Simulation summary

LDA predicts that a 2D slab of ZrPI (ε_biax = +3% in plane) has a hole effective mass (harmonic mean over directions) of 0.352 m0, an E_strained − E_unstrained of 15.69 meV per atom and a mean in-plane stress (σxx + σyy)/2 (negative in compression) of 1.883 N/m. rev-vdW-DF2 gives GeBiSbS4 in R3m, no. 160 (remark: doubtful: the gap is so narrow that the bands may be inverted) a hole effective mass (harmonic mean over directions) of 0.493 m0. GLLB-SC gives HfZrCl4F4 in P2 (remark: doubtful) a hole effective mass (harmonic mean over directions) of 2.251 m0. PBEsol gives MgCdZn2S4 in P3m1, no. 156 (-3% [0001] uniaxial strain) a hole effective mass (harmonic mean over directions) of 0.469 m0, an E_strained − E_unstrained of 5.054 meV per atom and a uniaxial tensile stress (negative in compression) of -2.507 GPa. MS2 predicts that Zn6SeSTe4 in C222, no. 21 has a hole effective mass (harmonic mean over directions) of 0.234 m0. LDA (VWN) predicts that SrMgSeTe in R3m has a hole effective mass (harmonic mean over directions) of 0.387 m0. r2SCAN gives Zn2HfSnO6 in R3, no. 146 (strained +3% in shear between [0001] and [11-20]) a hole effective mass (harmonic mean over directions) of 2.211 m0. PBEsol predicts that Te2P2O9 in Cc, no. 9 (+1.5% [100] uniaxial strain) has a hole effective mass (harmonic mean over directions) of 2.443 m0, an E_strained − E_unstrained of 0.965 meV per atom and a uniaxial tensile stress (negative in compression) of 1.708 GPa. PBE predicts that scandium niobate (ScNbO4) in P-4m2, no. 115 has a hole effective mass (harmonic mean over directions) of 1.417 m0. PBE predicts that La4O4SSe in P2/m (+1.2% biaxial strain in the (001) plane) has a hole effective mass (harmonic mean over directions) of 1.184 m0, an E_strained − E_unstrained of 2.894 meV per atom and a ⟨σ∥⟩ (tension positive) of 1.840 GPa. PBE predicts that 8H-silicon carbide ((0001) in-plane biaxial strain of +1.5%, no out-of-plane cell relaxation) (remark: doubtful) has a hole effective mass (harmonic mean over directions) of 0.602 m0. Experiment gives unstrained SiC (6H, P63mc) a hole mass of 1 m_e (single overall value). PBEsol gives Sr2Bi2O4BrCl in Amm2, no. 38 ((001) in-plane biaxial strain of -0.75%) a hole effective mass (harmonic mean over directions) of 2.696 m0. PBE gives YIn4N5 in I4/m, no. 87 a hole effective mass (harmonic mean over directions) of 0.583 m0, a G_VRH of 91.30 GPa, a Hill-averaged Young's modulus of 229.0 GPa, an elastic constant C11 of 271.9 GPa and an elastic constant C12 of 102.0 GPa. GLLB-SC gives ordered Sn0.5Ge0.5Se in Pmc21, no. 26 a hole effective mass (harmonic mean over directions) of 0.401 m0. r2SCAN predicts that Ti2Pt2GeSi in P-4m2 has a hole effective mass (harmonic mean over directions) of 0.655 m0, a G_VRH of 72.37 GPa, a Hill-averaged Young's modulus of 190.6 GPa, an elastic constant C11 of 284.0 GPa and an elastic constant C12 of 95.27 GPa. AM05 gives GeHf2N4 in P21/m, no. 11 (remark: doubtful) a hole effective mass (harmonic mean over directions) of 1.306 m0. PBE predicts that AgLaTe2 in R-3m, no. 166 has a hole effective mass (harmonic mean over directions) of 0.481 m0. PBEsol gives Li2HfMoO6 in R3, no. 146 a hole effective mass (harmonic mean over directions) of 1.897 m0. LDA predicts that Ga2AlN3 in P-3m1, no. 164 (pressure: 8 GPa) (remark: doubtful) has a hole effective mass (harmonic mean over directions) of 0.730 m0. PBEsol predicts that Pb4GeSeTe4 in R3m, no. 160 ((0001) in-plane biaxial strain of -0.8%) has a hole effective mass (harmonic mean over directions) of 0.189 m0, an E_strained − E_unstrained of 0.914 meV per atom and a ⟨σ∥⟩ (tension positive) of -0.552 GPa. PBE gives BiIn2GaO6 in R3, no. 146 a hole effective mass (harmonic mean over directions) of 1.998 m0. PBE predicts that ZrWO5 in Pmm2, no. 25 (remark: doubtful) has a hole effective mass (harmonic mean over directions) of 2.451 m0. PBE+D3(BJ) gives Al8Te2Se5S in Pm, no. 6 (+4.5% [100] uniaxial strain) a hole effective mass (harmonic mean over directions) of 0.373 m0, an E_strained − E_unstrained of 12.00 meV per atom and a uniaxial tensile stress (negative in compression) of 3.320 GPa. PBE+D3(BJ) gives HgClI in P-4m2, no. 115 (remark: doubtful) a hole effective mass (harmonic mean over directions) of 0.545 m0. r2SCAN+rVV10 gives ordered GaP0.25As0.75 in Amm2, no. 38 a hole effective mass (harmonic mean over directions) of 0.151 m0. LDA gives Ba2OCl2 in Cmmm (remark: doubtful) a hole effective mass (harmonic mean over directions) of 2.197 m0. PBE gives BaHgO2 in R-3m, no. 166 (+0.8% [1-100] uniaxial strain) (remark: doubtful) a hole effective mass (harmonic mean over directions) of 1.418 m0. PBE predicts that Cu2PbO2 in C2/c, no. 15 ((010) in-plane biaxial strain of -2.25%) (remark: doubtful) has a hole effective mass (harmonic mean over directions) of 1.274 m0. PBEsol predicts that LaAgO2 in R-3m, no. 166 has a hole effective mass (harmonic mean over directions) of 1.271 m0. MS2 gives AgBi2S3Br in P21/m, no. 11 (-2.4% [100] uniaxial strain) a hole effective mass (harmonic mean over directions) of 0.494 m0. PBE predicts that Zr2SSe3 in C2 (on the lattice of Sn2SSe3) has a hole effective mass (harmonic mean over directions) of 1.678 m0. PBE predicts that Sr2ScNbO6 in P4/mmm (remark: doubtful) has a hole effective mass (harmonic mean over directions) of 0.784 m0.